First-principles data

With r2SCAN, we obtain for Al-site Ge at the [1-10] symmetric tilt Σ3 (111) grain boundary in CsCl-type RhAl (solute on the most highly compressed Al site, 0.61 nm² of boundary per solute atom) (remark: not checked against measurements) a segregation energy relative to a substitutional site in bulk RhAl (negative = favorable segregation) of -0.18 eV.